PtO⁺ formation from gaseous PtO2⁺ by neutral loss of O was studied in ωB97M-V//ωB97X-D3(BJ) (remark: not checked against measurements; unsure, as CCSD(T) disagrees; the double hybrid and the other functionals disagree; spin-contaminated), where its dissociation energy at 0 K equals 2.65 eV.

Within ωB97M-V//ωB97X-D3(BJ), the gas-phase dissociation SnCl3(OiPr)⁺ → SnCl2(OiPr) + Cl⁺ (remark: not checked against measurements; the ion is at best metastable) is found to have a dissociation energy at 0 K of 6.97 eV.

the gas-phase dissociation SiMe2(SiMe3)⁻ → SiMe2 + SiMe3⁻ was studied in ωB97M-V//ωB97X-D3(BJ) (remark: not checked against measurements), where its dissociation energy at 0 K equals 2.53 eV.

Within ωB97M-V//ωB97X-D3(BJ), the gas-phase dissociation GeH2(vinyl)⁺ → GeH(vinyl)⁺ (rearranged) + H (remark: not checked against measurements) is found to have a dissociation energy at 0 K of 2.43 eV.

the gas-phase reaction V(CF3)Cl3⁻ → V(CF3)Cl2 + Cl⁻ was studied in ωB97M-V//ωB97X-D3(BJ) (remark: not checked against measurements), where its dissociation energy at 0 K equals 3.85 eV.

the gas-phase dissociation WOCl2⁻ → WCl2 + O⁻ was studied in ωB97M-V//ωB97X-D3(BJ) (remark: not checked against measurements; a ground state's spin is unsure), where its dissociation energy at 0 K equals 8.13 eV.

the gas-phase dissociation Mg(NEt2)(OH)⁺ → Mg(NEt2)⁺ (rearranged) + OH was studied in ωB97M-V//ωB97X-D3(BJ) (remark: not checked against measurements), where its dissociation energy at 0 K equals 4.07 eV.

Within ωB97M-V//ωB97X-D3(BJ), the gas-phase dissociation Zr(OiPr)4⁺ → Zr(OiPr)3⁺ + OiPr (remark: not checked against measurements) is found to have a dissociation energy at 0 K of 1.95 eV.

the gas-phase dissociation SiF3(acac)⁺ (rearranged) → SiF2(acac) + F⁺ (acac: acetylacetonato) was studied in ωB97M-V//ωB97X-D3(BJ) (remark: not checked against measurements), where its dissociation energy at 0 K equals 13.12 eV.

Within ωB97M-V//ωB97X-D3(BJ), SH elimination from gaseous SiCl3(SH)⁺ yielding SiCl3⁺ (remark: not checked against measurements) is found to have a dissociation energy at 0 K of 1.61 eV.

Within ωB97M-V//ωB97X-D3(BJ), OH elimination from gaseous YO(OH)⁺ yielding YO⁺ (remark: not checked against measurements) is found to have a dissociation energy at 0 K of 2.67 eV.

Within ωB97M-V//ωB97X-D3(BJ), the gas-phase reaction CH2FO⁻ → CH2F + O⁻ (parent molecule: fluoromethoxy radical) (remark: not checked against measurements) is found to have a dissociation energy at 0 K of 5.41 eV.

Within ωB97M-V//ωB97X-D3(BJ), the gas-phase dissociation Ru(EtCp)Et(CO)2⁺ → RuEt(CO)2⁺ + EtCp (remark: not checked against measurements) is found to have a dissociation energy at 0 K of 3.29 eV.

Within ωB97M-V//ωB97X-D3(BJ), the gas-phase dissociation Cu(OH)(dmap)⁺ → Cu(OH)⁺ + dmap (dmap: 1-dimethylamino-2-propoxo) (remark: not checked against measurements; a ground state's spin is unsure; the ion is at best metastable) is found to have a dissociation energy at 0 K of 4.21 eV.

AgCl(N2)⁺ → Cl⁺ + Ag(N2) in the gas phase was studied in ωB97M-V//ωB97X-D3(BJ) (remark: not checked against measurements; a ligand is only loosely held, with no true bond), where its dissociation energy at 0 K equals 7.07 eV.

the gas-phase dissociation TiF4(NH3)⁻ → TiF3(NH3)⁻ (as loosely held pieces) + F was studied in ωB97M-V//ωB97X-D3(BJ) (remark: not checked against measurements; a ground state's spin is unsure; spin-contaminated), where its dissociation energy at 0 K equals 6.27 eV.

Within ωB97M-V//ωB97X-D3(BJ), NH2 elimination from gaseous MoF2(NH2)⁺ yielding MoF2⁺ (remark: not checked against measurements) is found to have a dissociation energy at 0 K of 4.00 eV.

Within ωB97M-V//ωB97X-D3(BJ), the gas-phase dissociation MoCl2(NCMe)2⁺ → MoCl(NCMe)2 + Cl⁺ (NCMe: acetonitrile) (remark: not checked against measurements) is found to have a dissociation energy at 0 K of 11.42 eV.

Within ωB97M-V//ωB97X-D3(BJ), the gas-phase dissociation Ta(CH2Ph)Cl4⁻ → TaCl4⁻ + CH2Ph (remark: not checked against measurements; a ground state's spin is unsure) is found to have a dissociation energy at 0 K of 2.43 eV.

POI⁺ → O⁺ + PI in the gas phase was studied in ωB97M-V//ωB97X-D3(BJ) (remark: not checked against measurements; unsure, as CCSD(T) disagrees), where its dissociation energy at 0 K equals 10.60 eV.

TaO2I⁺ → I⁺ + TaO2 in the gas phase was studied in ωB97M-V//ωB97X-D3(BJ) (remark: not checked against measurements; includes a large, rough spin-orbit shift), where its dissociation energy at 0 K equals 3.68 eV.

the gas-phase reaction SnBr2⁻ → SnBr⁻ + Br was studied in ωB97M-V//ωB97X-D3(BJ) (remark: not checked against measurements), where its dissociation energy at 0 K equals 3.60 eV.

the gas-phase reaction SiClBrI⁻ → SiBrI + Cl⁻ was studied in ωB97M-V//ωB97X-D3(BJ) (remark: not checked against measurements), where its dissociation energy at 0 K equals 2.45 eV.

the gas-phase dissociation AlH(SMe)⁻ → AlH + SMe⁻ was studied in ωB97M-V//ωB97X-D3(BJ) (remark: not checked against measurements), where its dissociation energy at 0 K equals 2.01 eV.

Within ωB97M-V//ωB97X-D3(BJ), SOBr2⁺ formation from gaseous SO2Br2⁺ by neutral loss of O (remark: not checked against measurements) is found to have a dissociation energy at 0 K of 3.16 eV.

Within ωB97M-V//ωB97X-D3(BJ), the gas-phase dissociation Ni(CO)3(thf)⁻ (in loosely held pieces) → Ni(CO)2(thf)⁻ (as loosely held pieces) + CO (thf: tetrahydrofuran) (remark: not checked against measurements; the double hybrid and the other functionals disagree) is found to have a dissociation energy at 0 K of 1.70 eV.

the gas-phase reaction PHBr⁻ → PH⁻ + Br was studied in ωB97M-V//ωB97X-D3(BJ) (remark: not checked against measurements), where its dissociation energy at 0 K equals 3.30 eV.

Within ωB97M-V//ωB97X-D3(BJ), the gas-phase dissociation GeCl3I⁻ → GeCl3 + I⁻ (remark: not checked against measurements) is found to have a dissociation energy at 0 K of 1.77 eV.

Within ωB97M-V//ωB97X-D3(BJ), the gas-phase dissociation Ti(NH2)2(NMe2)⁻ → Ti(NH2)(NMe2) + NH2⁻ (remark: not checked against measurements; a ground state's spin is unsure; spin-contaminated; a structure keeps a stray imaginary mode; the ion is at best metastable) is found to have a dissociation energy at 0 K of 3.36 eV.

Within ωB97M-V//ωB97X-D3(BJ), ZnH(SiH3)⁺ → SiH3⁺ + ZnH (gas phase) (remark: not checked against measurements) is found to have a dissociation energy at 0 K of 1.88 eV.

the gas-phase reaction C2H⁻ → CH⁻ + C (parent molecule: ethynyl radical) was studied in ωB97M-V//ωB97X-D3(BJ) (remark: not checked against measurements), where its dissociation energy at 0 K equals 9.36 eV.

Within ωB97M-V//ωB97X-D3(BJ), the gas-phase reaction SiOF2⁻ → SiF2⁻ + O (remark: not checked against measurements) is found to have a dissociation energy at 0 K of 6.37 eV.